DFT results

Tl2Ga2S3Se (R3m) by r2SCANh → calculated band gap 0.80 eV